Crystal  Symmetry  Method  Threshold energy for direct absorption of 1 per micrometer [eV]  Calculated absorption onset energy minus bandgap [eV]  Threshold energy for direct absorption of 10 per micrometer [eV]  α$_{dir}$(589 nm) [per μm]  Photovoltaic efficiency limit of a 0.5 μm film from direct optical transitions [%]
monoclinic WMnYRbO$_6$  #4  r2SCAN+U shifted to the HSE06 gap  3.56  0.13  3.75  0.00  1.0
monoclinic KSbS$_2$O$_8$  #14  r2SCAN shifted to the HSE06 gap  6.10  0.10  6.23  0.00  0.0
triclinic C$_{17}$H$_{12}$ClNO$_5$  #2  r2SCAN+rVV10 shifted to the HSE06 gap  3.80  0.12  3.83  0.00  0.3
Ra2OBrF  P3m1  r2SCAN+rVV10 shifted to the HSE06 gap  4.36  0.71  5.01  0.00  0.0